1. LiBa2Si3 [Fddd]: HSE06 + SOC thermoelectric power of the undoped crystal at 600 K -106 μV K⁻¹, thermoelectric power of the undoped crystal at 900 K -55 μV K⁻¹
2. Ba5Bi2O10 [Cc], hole-type charge carriers: r²SCAN + SOC (remark: The holes are so heavy that they may hop rather than move in bands, which the calculation assumes) peak thermoelectric power factor per relaxation time at room temperature 1.5 ×10¹⁰ W/(m K² s), peak thermoelectric power factor per relaxation time at 600 K 2.5 ×10¹⁰ W/(m K² s), peak thermoelectric power factor per relaxation time at 900 K 2.9 ×10¹⁰ W/(m K² s)
3. HgCdS2 [R-3m]: r²SCAN+rVV10 electric field gradient (EFG) Vzz at mercury nuclei -81.0 ×10²¹ V/m², quadrupole asymmetry parameter for mercury 0.00, abs(CQ) for Hg 758 MHz, highest pure quadrupole resonance frequency of mercury 379 MHz
4. AuMgPd14 [Amm2], gold-197 Mössbauer spectra: DFT (r2SCAN) Au Mössbauer ΔEQ 1.34 mm/s, electric field gradient (EFG) Vzz at gold nuclei 12.5 ×10²¹ V/m², quadrupole asymmetry parameter for gold 0.24
5. AuBr2Tl [C2/m], gold-197 Mössbauer spectra: r²SCAN+rVV10 Au Mössbauer ΔEQ -3.75 mm/s, electric field gradient (EFG) Vzz at gold nuclei -34.5 ×10²¹ V/m², quadrupole asymmetry parameter for gold 0.38
6. Sr8IrPd2 [C2/m]: r²SCAN+rVV10 electric field gradient (EFG) Vzz at iridium nuclei 3.92 ×10²¹ V/m², quadrupole asymmetry parameter for iridium 0.85, abs(CQ) for Ir 77.4 MHz, highest pure quadrupole resonance frequency of iridium 43.1 MHz
7. AuIn2Na [Cmcm]: DFT (r2SCAN) abs(CQ) for Au 206 MHz, highest pure quadrupole resonance frequency of gold 103 MHz
8. La5SnZn2 [I4/mcm]: DFT (r2SCAN) frequency-pressure slope of the highest phonon mode 4.1 cm-1/GPa, Grüneisen constant of the highest-frequency vibration 1.30, γ_min for phonon modes with ω ≥ 50 cm-1 -1.4, modulus of volume elasticity 42 GPa
9. GaMnO6Te [C2/c]: r²SCAN + SOC orbital moment μL of Mn for b-axis magnetisation -0.015 Bohr magnetons, mL(Mn) with the spin axis along [1 0 −0.73] -0.012 Bohr magnetons
10. barium tetragermanate [P321], interstitial Ba (Ba_i), at the allowed chemical potentials that minimize its formation energy: r²SCAN with HSE06 band edges (remark: The perfect crystal gains by a distortion that a defect or a carrier set off in another calculation, so it is probably unstable at 0 K, and these numbers are for the undistorted form) defect formation energy E^f for a mid-gap Fermi level 1.42 eV
11. Hf(CN2)2 [Pbcn], at 300 K: DFT (r2SCAN) κ_lat 2.6 W/mK, lattice thermal conductivity without isotope scattering 2.6 W/mK, κ_lat (grain size 100 nm) 2.1 W/mK, thermal diffusivity α (lattice only) 1.6 mm²/s, anharmonic phonon line width in % of frequency (heat-capacity-weighted average) 2.2
12. CaMn5O7 [P21/m]: hybrid DFT (HSE06) theoretical direct gap Eg^dir 1.91 eV
13. La3Ni2O6 [I4/mmm]: r²SCAN+U bulk elastic modulus 140 GPa
14. amorphous Sc0.8Pr0.2O1.5/GaN stack: r²SCAN with hybrid band edges (remark: a learned potential made the glass; 4f levels left out; this method missed its lab check) valence band offset ΔEv (positive if lower in Sc0.8Pr0.2O1.5) 0.802 eV
15. Fe2(C2O4)(HPO4)2·2H2O [P-1], at T = 300 K: r²SCAN+U+rVV10 a-axis lattice thermal conductivity of a single 100 nm grain 2.2 W/mK, phonon thermal conductivity in the b direction inside one 100 nm grain 2.3 W/mK, lattice thermal conductivity along the c axis within a single 100 nm grain 2.6 W/mK
16. rock-salt LaSb [Fm-3m], on the r2SCAN+rVV10 structure: HLE17 theoretical direct gap Eg^dir 0.77 eV